| Crystal | Symmetry | System | Functional | Calculated band gap [eV] |
|---|---|---|---|---|
| CeAgCuGe2 | I-4m2 | -1% biaxial strain in the (001) plane | DFT-PBEsol | 0.00 |
| SnTaS3Se | - | 2D sheet, in-plane εxx = εyy = +2% | DFT-PBE | 0.00 |